crystal & symmetry & case & functional & density of electronic states g(E) within roughly 0.4 eV on either side of the Fermi level [states/eV per atom] \\
\hline
BaSr4Ca4 & I4/mmm & neutral interstitial nitrogen atom, 27 atoms/cell & r²SCAN+SOC & 1.102 \\